Computed values

a Ga5AsSb4(100) slab [No. 44] (slab thickness = 8.7 Å) was studied in MACE-MPA-0 (machine-learned potential), where its surface energy equals 0.42 J/m2. a CuZr2(001) slab [No. 139] (slab thickness = 11.0 Å) was studied in EAM (force field), where its surface energy equals 1.30 J/m2. Within DFT-PBEsol, a NiAs-type TiS(10-10) slab (slab thickness = 8.3 Å) is found to have a surface energy of 1.36 J/m2. Within DFT-PBEsol, an In2AlSb3(11-20) slab [No. 156] (slab thickness = 6.8 Å) is found to have a surface energy of 0.50 J/m2.